Task: estimate the r2SCAN result for zinc-blende CoN.
Answer: root-mean-square displacement of Co along one axis at 298 K 0.078 Å and root-mean-square displacement of N along one axis at 298 K 0.083 Å

Task: estimate the r2SCAN result for Cu4CoGe2S7 [C2].
Answer: root-mean-square displacement of Cu along one axis at 298 K 0.115 Å, root-mean-square displacement of Co along one axis at 298 K 0.093 Å, root-mean-square displacement of Ge along one axis at 298 K 0.084 Å and root-mean-square displacement of S along one axis at 298 K 0.089 Å

Q: What does r2SCAN give for RbPt(SO4)2 [P-1, No. 2]?
A: The root-mean-square displacement of Rb along one axis at 298 K is 0.150 Å, the root-mean-square displacement of Pt along one axis at 298 K is 0.104 Å, the root-mean-square displacement of S along one axis at 298 K is 0.112 Å and the root-mean-square displacement of O along one axis at 298 K is 0.135 Å.

Task: estimate the r2SCAN+U result for BaFe2(PO4)2 [P1, No. 1].
Answer: root-mean-square displacement of Ba along one axis at 298 K 0.098 Å, root-mean-square displacement of Fe along one axis at 298 K 0.082 Å, root-mean-square displacement of P along one axis at 298 K 0.070 Å and root-mean-square displacement of O along one axis at 298 K 0.090 Å

Task: estimate the r2SCAN result for AgBi2RhO6 [R3].
Answer: root-mean-square displacement of Ag along one axis at 298 K 0.132 Å, root-mean-square displacement of Bi along one axis at 298 K 0.081 Å, root-mean-square displacement of Rh along one axis at 298 K 0.073 Å and root-mean-square displacement of O along one axis at 298 K 0.104 Å

Q: What does r2SCAN give for Ag5AuF8 [I-4, No. 82]?
A: The root-mean-square displacement of Ag along one axis at 298 K is 0.174 Å, the root-mean-square displacement of Au along one axis at 298 K is 0.126 Å and the root-mean-square displacement of F along one axis at 298 K is 0.168 Å.

Task: estimate the r2SCAN+U result for ZnMn2GeO6 [R3, No. 146].
Answer: root-mean-square displacement of Zn along one axis at 298 K 0.083 Å, root-mean-square displacement of Mn along one axis at 298 K 0.065 Å, root-mean-square displacement of Ge along one axis at 298 K 0.060 Å and root-mean-square displacement of O along one axis at 298 K 0.074 Å

Task: estimate the r2SCAN result for α-CuAlCl4.
Answer: root-mean-square displacement of Cu along one axis at 298 K 0.191 Å, root-mean-square displacement of Al along one axis at 298 K 0.142 Å and root-mean-square displacement of Cl along one axis at 298 K 0.171 Å